Calculated properties

* Ir(111) with one fcc-bound O atom per four top-layer Ir atoms (2×2 periodicity), surface Ir atom (bonded to 9 Ir, and to 2 Si of the adsorbate; 1.3 Å below the adsorbate-free surface's top heavy atom) beside reacted Si2H6 (split into HOSi (with O from the slab, on Ir), 4 × H (on Ir) and SiH (on Ir and O)), 0.98 nm⁻² coverage: r²SCAN+rVV10 (remark: other products may be lower) lower end of the Ir–Ir bond-length range 2.62 Å, d_max(Ir–Ir) 2.85 Å, length of the shortest iridium–silicon bond to the adsorbate 2.72 Å, longest Ir–Si bond length to the adsorbate 2.74 Å